Within DFT-PBE, a (100)-oriented Si₃CGe₂ surface (Imm2) (film 7.3 angstroms in thickness) is found to have a surface energy of 0.98 J/m².
a (100)-oriented CaHfO₂Te surface (I4mm) (film 5.7 angstroms in thickness) was studied in DFT-PBE, where its surface energy equals 1.12 J/m².
The (110) surface of B2 FeRh (Pm-3m) (6.4 Å film) was studied in DFT-PBE, where its surface energy equals 1.92 J/m².
a (112̄0)-oriented intermetallic Ru₂NiCu surface (R3̄m) (film 6.5 angstroms in thickness) was studied in DFT-PBEsol, where its surface energy equals 2.70 J/m².
a (112̄0)-oriented ZnSiBi₂ surface (R3m) (film 4.5 angstroms in thickness) was studied in DFT-PBE, where its surface energy equals 0.27 J/m².
Within DFT-PBEsol, the (100) surface of IrO2 (P42/mnm) (17.9 Å film) is found to have a surface energy of 2.25 J/m².
Within DFT-PBE, a (100)-oriented intermetallic InBi surface (P4/nmm) (film 7.3 angstroms in thickness) (remark: doubtful: it includes the strain energy of another functional's geometry) is found to have a surface energy of 0.33 J/m².
The (110) surface of LiI (Fm-3m) (17.0 Å film) was studied in DFT-PBE, where its surface energy equals 0.16 J/m².
The (100) face of Ta₅MoC₆ (tantalum molybdenum carbide) (C2/m) (film 9.4 angstroms in thickness) was studied in PET-OMat-S (machine-learned potential), where its surface energy equals 2.73 J/m².
a (100)-oriented ordered MgS₀.₆Te₀.₄ surface (I4̄m2) (film 8.6 angstroms in thickness) was studied in DFT-PBEsol, where its surface energy equals 0.52 J/m².
a (110)-oriented fct CoPt surface (film 7.5 angstroms in thickness) was studied in MEAM (force field), where its surface energy equals 2.38 J/m².
a (112̄0)-oriented GaAlNP surface (P3m1) (film 8.7 angstroms in thickness) was studied in DFT-PBEsol, where its surface energy equals 0.41 J/m².
Within PET-MAD-S 1.6 (machine-learned potential), a (110)-oriented cubic BAs surface (film 13.5 angstroms in thickness) is found to have a surface energy of 1.60 J/m².
a (110)-oriented CsCl-type LiAg surface (film 11.2 angstroms in thickness) was studied in PET-OMat-S (machine-learned potential), where its surface energy equals 0.60 J/m².
Within DFT-r2SCAN, a (010)-oriented Ti₆CN₅ surface (C2/m) (film 13.6 angstroms in thickness) (remark: doubtful: it includes the strain energy of another functional's geometry) is found to have a surface energy of 2.87 J/m².
a (100)-oriented tetragonal rutile VO₂ surface (film 6.9 angstroms in thickness) was studied in SevenNet-0 (machine-learned potential), where its surface energy equals 0.67 J/m².